With PET-OMat-S (machine-learned potential), we obtain for Au2CuClBr2 [P3m1, #156] a formation energy of 0.0 eV per atom.
Calculations on PbHgSeTe [R3m, #160] with PET-MAD-S 1.6 (machine-learned potential) yield a formation energy of -0.3 eV per atom.
With PBEsol, we obtain for MgAg6Cl8 [Fm-3m, #225] a formation energy of -0.7 eV per atom.
Calculations on Ba2OCl2 [Cmmm, #65] with r2SCAN yield a formation energy of -2.8 eV per atom.